Simulation summary

Calculations on monoclinic GeRuO$_{4}$ (space group P2$_{1}$/c, monoclinic) with r²SCAN yield a largest atomic magnetic moment of 0.90 μ_B and a magnetic polarization J of 0.00 T.

Calculations on orthorhombic Ti$_{4}$MnNi$_{3}$Pb$_{2}$Sb$_{2}$ (space group Cmm2, orthorhombic) with PBEsol (remark: the magnetic order is undecided) yield a largest atomic magnetic moment of 0.99 μ_B, a magnetic polarization J of 0.00 T, an abs(P(E$_{F}$)) of 0.00 % and a magnetic energy difference ΔE = E$_{other}$ − E$_{FM}$ (lowest-energy other order) of -3 meV per magnetic atom.